First-principles data

Formula	Case	Method	Remark	Result
an N vacancy with added Cl near the interface of Al2SiO5 on GaN(0001)	1.5 Å into the GaN from interface 1, the Ga face, (0001), of GaN against Al2SiO5	HISS	one site in one model; the defect moves or rebonds away from this site; includes a wider rearrangement of the stack; not checked against measurements	binding energy (positive if bound) relative to a free Cl atom (charge +2 before and after) 2.21 eV; binding energy (positive if bound) relative to a free Cl atom (Fermi level at the VBM of GaN) -0.92 eV; binding energy (positive if bound) relative to a free Cl atom (Fermi level at mid-gap of GaN) 1.11 eV
dangling bond on a Ge atom back-bonded to three Ge atoms, with Cl added, near the interface between GeO2 and Ge(001)	in the germanium, 0.8 Å away from interface 1	HSE	one site in one model; the site was built around H, so may be tight; a lower structure may be missing; not checked against measurements	binding energy (positive if bound) relative to a free Cl atom (charge 0 before and after) 2.74 eV; binding energy (positive if bound) relative to a free Cl atom (Fermi level at the VBM of Ge) 2.74 eV; binding energy (positive if bound) relative to a free Cl atom (Fermi level at mid-gap of Ge) 2.47 eV; binding energy (positive if bound) relative to a free Cl atom (Fermi level at the CBM of Ge) 2.14 eV
Ge dangling bond (backed by two Ge and one Si) with added Cl near the interface of SiO2 on relaxed Si0.25Ge0.75(001)	distance from interface 2 into the Si0.25Ge0.75: 0.5 Å	r²SCAN	one site in one model; the site was built around H, so may be tight; a lower structure may be missing; not checked against measurements	binding energy (positive if bound) relative to a free Cl atom (charge 0 before and after) 3.48 eV; binding energy (positive if bound) relative to a free Cl atom (Fermi level at the VBM of Si0.25Ge0.75) 3.48 eV; binding energy (positive if bound) relative to a free Cl atom (Fermi level at mid-gap of Si0.25Ge0.75) 3.38 eV; binding energy (positive if bound) relative to a free Cl atom (Fermi level at the CBM of Si0.25Ge0.75) 3.14 eV
sulfur-vacancy–chlorine complex near the interface of amorphous-Al2O3-capped monolayer MoS2	1.5 Å from interface 1 in monolayer MoS2	HSE06+D3(BJ)	one site in one model; a broken-symmetry spin state; not checked against measurements	binding energy (positive if bound) relative to a free Cl atom (charge -1 before and after) 3.02 eV; binding energy (positive if bound) relative to a free Cl atom (charge -2 before and after) 2.62 eV
O-vacancy–Cl complex near the SiO2/Si0.75Ge0.25(001) interface (Si0.75Ge0.25 strained to Si)	distance from interface 1 into the Si0.75Ge0.25: 0.3 Å	HSE	one site in one model; not checked against measurements	binding energy (positive if bound) relative to a free Cl atom (charge 0 before and after) 2.12 eV; binding energy (positive if bound) relative to a free Cl atom (Fermi level at the VBM of Si0.75Ge0.25) 3.05 eV; binding energy (positive if bound) relative to a free Cl atom (Fermi level at mid-gap of Si0.75Ge0.25) 2.60 eV; binding energy (positive if bound) relative to a free Cl atom (Fermi level at the CBM of Si0.75Ge0.25) 2.25 eV
an As dangling bond (backed by two Ga and one In) with added Cl near the interface of Al2O3 on In0.5Ga0.5As(110)	1.0 Å into the In0.5Ga0.5As from interface 2, the lower (110) face of In0.5Ga0.5As against Al2O3	HSE	one site in one model; the site was built around H, so may be tight; a lower structure may be missing; the passivant doesn't stay bonded at the defect; the defect moves or rebonds away from this site; not checked against measurements	binding energy (positive if bound) relative to a free Cl atom (charge -1 before and after) 0.31 eV
a Si dangling bond (backed by two Si and one Ge) with added Cl near the interface of HfO2/SiO2 on Si0.5Ge0.5(001) strained to Si	0.6 Å into the Si0.5Ge0.5 from interface 1, the upper (001) face of Si0.5Ge0.5 against SiO2	HSE	one site in one model; the site was built around H, so may be tight; a lower structure may be missing; not checked against measurements	binding energy (positive if bound) relative to a free Cl atom (charge 0 before and after) 4.04 eV; binding energy (positive if bound) relative to a free Cl atom (Fermi level at the VBM of Si0.5Ge0.5) 4.04 eV; binding energy (positive if bound) relative to a free Cl atom (Fermi level at mid-gap of Si0.5Ge0.5) 3.97 eV; binding energy (positive if bound) relative to a free Cl atom (Fermi level at the CBM of Si0.5Ge0.5) 3.60 eV
(V_O + Cl) near the interface of amorphous SiO2 with overlying monoclinic HfO2(001)	within monoclinic HfO2, 0.7 Å away from interface no. 1	r²SCAN	one site in one model; not checked against measurements	binding energy (positive if bound) relative to a free Cl atom (charge 0 before and after) 2.47 eV; binding energy (positive if bound) relative to a free Cl atom (Fermi level at the CBM of monoclinic HfO2) 2.47 eV
Si dangling bond with two Si back bonds and one O back bond near the Si(001)/Al2O3 interface after Cl addition	0.6 Å deep in Si, interface 1, top Al2O3/Si(001) interface	r²SCAN	one site in one model; the site was built around H, so may be tight; a lower structure may be missing; not checked against measurements	binding energy (positive if bound) relative to a free Cl atom (charge 0 before and after) 3.60 eV; binding energy (positive if bound) relative to a free Cl atom (Fermi level at the VBM of Si) 3.27 eV; binding energy (positive if bound) relative to a free Cl atom (Fermi level at mid-gap of Si) 3.60 eV; binding energy (positive if bound) relative to a free Cl atom (Fermi level at the CBM of Si) 3.51 eV